Simulation summary

Crystal, System, Theory, Remark, Shortest bond from adsorbate C to surface W [Å], Shortest bond from adsorbate O to surface W [Å], Largest change in C-O bond length on adsorption [Å], Largest change in Co-C bond length on adsorption [Å], Largest change in C-C bond length on adsorption [Å]
"CoCp(CO)2 adsorbed on W(110), with half a layer of O in threefold hollows (2×1)", "intact molecule, surface coverage 0.88 nm^-2", r²SCAN+rVV10, "at best metastable, as a reacted form is lower in r2SCAN+rVV10", 2.20, 2.13, 0.202, 0.111, -0.021